| Crystal | Symmetry | Method | Remark | Mixing enthalpy with respect to P6/mmm TaB₂ and P6/mmm WB₂ [meV per atom] |
|---|---|---|---|---|
| Ta2WB6 | R-3m | LDA (VWN) | doubtful: it includes the strain energy of another functional's geometry | 3.577 |
| TaW₂B₆ | R3̄m, rhombohedral | RPA@r²SCAN | - | -16.13 |